First-principles data

Task: estimate the r2SCAN meta-GGA result for HfZrO<sub>4</sub> (Pc).
Answer: conduction-band effective mass 1.37 m0